At the rev-vdW-DF2 level, the reaction O2* → 2 O* on Ir(111) precovered with 5.8 O per nm² (1.03 nm² cell) shows a stretched O–O distance of the dissociating bond in the transition state of 1.63 Å, a modulus of the imaginary harmonic frequency of the transition structure on a rigid slab of 374 cm-1, a net Bader charge of the adsorbate at the transition state of -0.86 e and a ZPE correction to the forward barrier of -0.04 eV.